DFT results

## monoclinic MgZn2O3 [Cm, No. 8], +0.8% uniaxial strain parallel to [100]
DFT-PBE results
remark: doubtful: the differences between the cells may be largely numerical noise or rounding
hole mass (harmonic mean over directions): 0.747 m_e

## cubic ordered Si0.5Ge0.5O2 [F-43m, No. 216]
DFT-PBE results
formation energy: -2.04 eV/atom

## SnZrWTe6 [P3m1]
rev-vdW-DF2 results
volume: 29.0 Å³/atom

## tetragonal Ca6CAs2Te [P4/mmm, No. 123]
DFT-PBEsol results
volume: 30.7 Å³/atom